First-principles data

r²SCAN gives a freestanding nanowire (growth direction [10$\bar{1}$0], diameter 1.49 nm) of tungsten monocarbide (WC) (space group P$\bar{6}$m2, No. 187) (wire stoichiometry W$_{42}$C$_{42}$, 84 atoms in the 1D unit cell) (remark: this method missed its lab check on elements' work functions; magnetic here, unlike the bulk, perhaps spuriously) an electron work function of 4.37 eV.

r²SCAN+rVV10 predicts that S/Ru(10$\bar{1}$0) with 4.4 S atoms nm⁻² adsorbed on the originally clean surface (surface area of 0.92 nm² per cell) (remark: r2SCAN+rVV10's magnetism here may be an artefact; this method missed its lab check on level shifts) has a φ of 4.86 eV and a work function change upon surface modification of 0.00 eV.

r²SCAN predicts that a free-standing 1.9 nm thick (10-10) film of Pt2Al3 (space group P-3m1) (16 atomic layers, both faces Al-terminated) (remark: this method missed its lab check on elements' work functions) has an electron work function of 3.94 eV.

rev-vdW-DF2//r²SCAN+rVV10 predicts that initially adsorbate-free CoSi$_2$(111) with an outermost Si-Co-Si trilayer, bearing 0.9 adsorbed Br atoms per nm² (surface area of 1.10 nm² per cell) has a φ of 5.16 eV and a work function change upon surface modification of -0.14 eV.

PBEsol on rescaled r²SCAN geometries predicts that an unsupported (111) film with a thickness of 0.71 nm, made of metallic silver (Ag) (space group Fm$\bar{3}$m, No. 225) (thickness: 3 atomic layers, adsorbate: N (ordered, top side only), coverage: 6.9 atoms/nm²) (remark: this method missed its lab check on elements' work functions) has an average work function of the top and bottom surfaces of 5.33 eV.

r²SCAN predicts that an unsupported (100) film with a thickness of 3.15 nm, made of platinum dialuminide (PtAl$_2$) (space group Fm$\bar{3}$m, No. 225) (21 atomic planes thick, aluminum outermost on each side) (remark: this method missed its lab check on elements' work functions) has an electron work function of 4.00 eV.

rev-vdW-DF2 gives an adsorbed CH$_3$ layer on ZrAl$_3$(110) (D0₂₃ structure, Al-terminated) (in-plane cell area 1.47 nm²) a Φ at 8.2 adsorbates per nm² of 4.44 eV, an average Bader charge per adsorbate at a coverage of 8.2 nm⁻² of -0.71 e, a Φ at 9.5 adsorbates per nm² of 4.45 eV and an average Bader charge per adsorbate at a coverage of 9.5 nm⁻² of -0.71 e.

rev-vdW-DF2//r²SCAN+rVV10 predicts that initially clean HfN(100) after adsorption of 14.7 F atoms per nm² (surface area of 0.81 nm² per cell) (remark: a rebuilt layer, which a real surface needn't reach; r2SCAN+rVV10's magnetism here may be an artefact) has a φ of 5.92 eV and a work function change upon surface modification of 3.09 eV.

RPBE on rescaled r²SCAN geometries predicts that an unsupported (111) film with a thickness of 0.35 nm, made of gold dialuminide (AuAl$_2$) (space group Fm$\bar{3}$m, No. 225) (3 atomic planes, both surfaces ending in Al 0.87 Å above the adjacent Au plane as cut) (remark: this method missed its lab check on elements' work functions) has an electron work function of 4.03 eV.

rev-vdW-DF2 predicts that OH/RuAl(110), Al/Ru-terminated surface (in-plane cell area 1.01 nm²) (remark: the surface itself rearranges; at best metastable in rev-vdW-DF2; lies above a mixture of thinner and denser layers in rev-vdW-DF2) has a Φ at 11.8 adsorbates per nm² of 3.66 eV and an average Bader charge per adsorbate at a coverage of 11.8 nm⁻² of -0.76 e.

RPBE on rescaled r²SCAN geometries predicts that an unsupported (100) film with a thickness of 0.69 nm, made of niobium monoarsenide (NbAs) (space group I4$_1$md, No. 109) (thickness: 4 atomic layers, adsorbate: O (ordered, top side only), coverage: 2.4 atoms/nm²) (remark: this method missed its lab check on elements' work functions) has an average work function of the top and bottom surfaces of 4.44 eV.

RPBE on rescaled r²SCAN geometries gives an unsupported (101) film with a thickness of 0.75 nm, made of ditungsten nitride (W$_2$N) (space group I4$_1$/amd, No. 141) (slab of 12 atomic layers with two tungsten-terminated surfaces, each cleaved 0.94 Å above the subsurface N/W layer) (remark: this method missed its lab check on elements' work functions) an electron work function of 4.18 eV.